DFT results

formula, system, theory, remark, isotropic ⁶⁹Ga hyperfine coupling [MHz], principal ⁶⁹Ga hyperfine value (smallest in size) [MHz], principal ⁶⁹Ga hyperfine value (middle in size) [MHz], principal ⁶⁹Ga hyperfine value (largest in size) [MHz]
low-density non-crystalline InGaZnO4 (mass density 4.75 g/cm³), "Ga atom (neighbours O at 1.81, 1.82 and 1.87 Å; nearest metal In at 2.81 Å; 1.85 Å from the defect) with the most spin in its sphere at an O vacancy (charge +1; the missing O was bonded to 2 In and 1 Ga; nearest metals Ga at 1.8 Å, In at 2.1 Å, Zn at 3.3 Å, In at 3.5 Å and In at 3.7 Å)", HSE06 on r2SCAN geometries, not checked against measurements; a learned potential made the glass; this method's Ga and In couplings were 30 to 70% too small in two measured radicals; the isotropic part lacks core polarization; this form is never the stable one in HSE06, 1015, 958, 960, 1125